First-principles data

Compound; Space group; System; Functional; Work function [eV]
CdEr4Pt(110) surface; F-43m, #216; -; DFT-r2SCAN; 3.43
InLaO(100) surface; P4/nmm, #129; -; DFT-r2SCAN; 2.36
PtSnSr(201) surface; Pnma, #62; -; DFT-r2SCAN; 3.23
RuSn4; Ccce; (010) surface; DFT-PBEsol; 3.83
Cr3Si-type NiV3(211) surface; -; -; DFT-r2SCAN; 4.01
HScSi(130) surface; Cmcm, #63; -; DFT-r2SCAN; 4.13
N2YZr(10-14) surface; R-3m, #166; -; DFT-r2SCAN; 1.72
Ca2RuGa3; P63/mmc; (10-10) surface; DFT-r2SCAN; 2.66
BMo3(131) surface; Cmcm, #63; -; DFT-r2SCAN; 4.24
Al2C3V5(01-12) surface; R-3m, #166; -; DFT-r2SCAN; 4.28
CoFeZr(013) surface; Imma, #74; -; DFT-r2SCAN; 4.04
D019 Al3Y(10-10) surface; P63/mmc, #194; -; DFT-r2SCAN; 3.30
Ba4O3; R-3m; (01-18) surface; r2SCAN+rVV10; 2.59
TaRu2; Pnma; (112) surface; DFT-r2SCAN; 4.14
IrO4Sr2(110) surface; I4/mmm, #139; -; DFT-r2SCAN; 4.37
Zr8O3N2; C2/m; (22-1) surface; DFT-r2SCAN; 3.47